Computed values

Q: What does RPBE-D3//r²SCAN+rVV10 give for SiMe3(NHSiMe3) adsorbed on Si(100)-(2×1), with one OH and one H on each dimer, and every OH on the same side of the row (undissociated, 0.85 molecules/nm²) (remark: not checked against measurements)?
A: The adsorption energy (negative if bound) is -0.84 eV.